DFT results

crystal  space group  case  functional  remark  ¹³⁹La isotropic hyperfine coupling constant [MHz]  axial component T of the ¹³⁹La A-tensor (A∥ = a_iso + 2T) [MHz]
hexagonal La2O3  P-3m1  N on O's site next to Si on La's site, charge -1, spin 1/2, on the O site with 4 La at a mean 2.39 Å, about C1 symmetry, nucleus: La with 7 O at 2.33 to 2.85 Å, 3.76 Å from the atom with the most spin  HSE06  this charge is never the stable one; the cell is far too small for this state; the isotropic part lacks core polarization  58.4  5.42